Calculated properties

r2SCAN with HSE06 band edges predicts that Nb_i in Wadsley–Roth Nb9O21(PO4) (space group I-4, no. 82) (at the chemical potential limit most favorable to the defect) (remark: further charges may be stable; By its imaginary polar vibration the perfect crystal would distort at 0 K, and these numbers are for the undistorted form) has a formation energy with Fermi level in mid gap of -5.29 eV.
r2SCAN with HSE06 band edges gives Al_Ca in orthorhombic CaAlO(BO3) (space group Ccc2, no. 37) (at the chemical potential limit most favorable to the defect) a formation energy with Fermi level in mid gap of 1.09 eV.
r2SCAN with HSE06 band edges gives Gd on Lu's site in M-type LuTaO4 (space group C2/c) (in the growth that favours it most) a formation energy with Fermi level in mid gap of 0.13 eV.
r2SCAN+rVV10 with HSE06 band edges predicts that F on O's site in WO2Cl2 (space group Pmc21) (site 2a at 0 0.49 0.48, in equilibrium with the phases into which the crystal would decompose) (remark: further charges may be stable; Its formation energy is below zero at every Fermi level, so either the crystal takes up this defect in bulk, or a competing phase that would limit it isn't listed) has a formation energy with Fermi level in mid gap of -0.91 eV.
r2SCAN with HSE06 band edges gives Sn_Mg in cubic Mg6SnO8 (space group Fm-3m, no. 225) (at the chemical potential limit most favorable to the defect) (remark: further charges may be stable; The perfect crystal gains by a distortion that a defect or a carrier set off in another calculation, so it is probably unstable at 0 K, and these numbers are for the undistorted form) a formation energy with Fermi level in mid gap of 0.69 eV.
r2SCAN with HSE06 band edges predicts that W_Nb in tetragonal lanthanum orthoniobate (at the chemical potential limit most favorable to the defect) has a formation energy with Fermi level in mid gap of -0.89 eV.
r2SCAN with HSE06 band edges gives Mg_Y in orthorhombic lanthanum yttriate (space group Pnma, no. 62) (at the chemical potential limit most favorable to the defect) a formation energy with Fermi level in mid gap of -0.38 eV.
r2SCAN with HSE06 band edges predicts that Nb on Ti's site in ZrTiO4 (space group P2/c) (in the growth that favours it most) (remark: further charges may be stable) has a formation energy with Fermi level in mid gap of -0.99 eV.
r2SCAN with HSE06 band edges predicts that F_O in tetragonal Ba3Y2O6 (space group I4/mmm, no. 139) (8g site at (0, 0.5, 0.08), under growth conditions most favorable to the defect) (remark: further charges may be stable) has a formation energy with Fermi level in mid gap of -1.21 eV.
r2SCAN with HSE06 band edges gives K_Ba in triclinic Ba4TiN4 (space group P-1, no. 2) (Wyckoff position 2i (0.25, 0.73, 0.46), chemical potentials set by the decomposition products) a formation energy with Fermi level in mid gap of 0.89 eV.
r2SCAN with HSE06 band edges predicts that Cl_O in rhombohedral calcium tin oxide (CaSnO3) (space group R-3, no. 148) (at the chemical potential limit most favorable to the defect) (remark: further charges may be stable) has a formation energy with Fermi level in mid gap of 1.18 eV.
r2SCAN with HSE06 band edges gives Sc on Mg's site in Mg3Al2Si3O12 (space group Ia-3d) (in the growth that favours it most) a formation energy with Fermi level in mid gap of -0.91 eV.
r2SCAN with HSE06 band edges gives Sb_W in triclinic WSb2O6 (space group P-1, no. 2) (2i site at (0.27, 0.77, -0.0), under the growth conditions most favorable for the defect) (remark: further charges may be stable) a formation energy with Fermi level in mid gap of 1.04 eV.
r2SCAN with HSE06 band edges predicts that Hf on Ta's site in Ta2O5 (space group Cm) (site 2a at 0.48 0 0.45, in the growth that favours it most) has a formation energy with Fermi level in mid gap of 0.50 eV.
r2SCAN with HSE06 band edges gives Nb_Hf in tetragonal HfZr3O8 (space group I-42m, no. 121) (at the chemical potential limit most favorable to the defect) a formation energy with Fermi level in mid gap of -0.94 eV.
r2SCAN with HSE06 band edges predicts that Pr_Ba in monoclinic BaSi(PO4)2 (space group C2/m, no. 12) (at the chemical potential limit most favorable to the defect) has a formation energy with Fermi level in mid gap of 1.64 eV.
r2SCAN with HSE06 band edges gives W on Sb's site in Sr2GaSbO6 (space group I4/m) (in the growth that favours it most) (remark: further charges may be stable) a formation energy with Fermi level in mid gap of -1.18 eV.
r2SCAN with HSE06 band edges predicts that Cu_Mg in periclase (magnesia) (at the chemical potential limit most favorable to the defect) has a formation energy with Fermi level in mid gap of 0.59 eV.
r2SCAN with HSE06 band edges predicts that calcium-site vanadium in cubic calcium difluoride (CaF2) (space group Fm-3m, no. 225) (at the chemical potential limit most favorable to the defect) has a formation energy with Fermi level in mid gap of -0.11 eV.
r2SCAN with HSE06 band edges gives Nb on Hf's site in beta-HfMo2O8 (space group C2/c) (in the growth that favours it most) (remark: further charges may be stable) a formation energy with Fermi level in mid gap of -0.13 eV.
r2SCAN with HSE06 band edges gives Ni_Nb in tetragonal NbO(AsO4) (space group P4/n, no. 85) (at the chemical potential limit most favorable to the defect) (remark: further charges may be stable) a formation energy with Fermi level in mid gap of 4.02 eV.
r2SCAN with HSE06 band edges gives O_N in triclinic Mg4ZrN4 (space group P-1, no. 2) (2i site at (0.35, 0.34, 0.49), under the growth conditions most favorable for the defect) (remark: further charges may be stable) a formation energy with Fermi level in mid gap of -0.57 eV.
r2SCAN with HSE06 band edges predicts that Mo_Te in beta-tellurium(VI) oxide (in equilibrium with the host's decomposition products) has a formation energy with Fermi level in mid gap of 0.43 eV.
r2SCAN with HSE06 band edges predicts that Nb_Li in monoclinic trilithium niobate (Li3NbO4) (space group P2/c, no. 13) (crystallographic site 2e at (0, 0.09, 0.25), synthesis conditions most favoring the defect) (remark: further charges may be stable) has a formation energy with Fermi level in mid gap of -2.13 eV.